Computed values

r2SCAN+rVV10 gives polar orthorhombic (Pca21) HfO2 with Ta on 3.12% of the cation sites and N on 1.56% of the anion sites (stress-free, one quasi-random Hf31TaO63N cell, single domain, axis 1 the long one and 3 along the polarization as counted from fluorite) (remark: not checked against measurements) a d33 of -1.9 pm/V, a d31 of -2.8 pm/V, a d32 of -1.9 pm/V, a d15 of -2.7 pm/V, a d24 of 6.7 pm/V and a d33,f with in-plane substrate clamping, along c of -3.30 pm/V. GGA-PBEsol predicts that Li and Ti co-doped wurtzite GaN (2.08% and 4.17% of cation sites, respectively) (stress-free, one quasi-random Ga45Ti2LiN48 cell, single domain) (remark: the same calculation in r2SCAN+rVV10 missed its lab check) has a d33 of 3.1 pm/V, a d31 of -1.6 pm/V, a d15 of -3.1 pm/V and a d33,f with in-plane substrate clamping, along c of 2.26 pm/V.